First-principles data

Compound	Space group	Case	Method	Surface energy [J/m2]
Fe4Pt2CuGa	I4/mmm	(101) surface plane	r2SCAN	1.76